DFT results

Crystal	System	Method	Remark	Stable charge state q for EF anywhere in the In0.5Ga0.5As band gap [e]
As dangling bond (backed by one As, one Ga and one In) with added H near the interface of Al2O3 on As-terminated In0.5Ga0.5As(001)	1.3 Å into the In0.5Ga0.5As from interface 2, the lower As-terminated (001) face of In0.5Ga0.5As against Al2O3	HISS	one site in one model; shallow levels aren't counted; a lower structure may be missing	0.00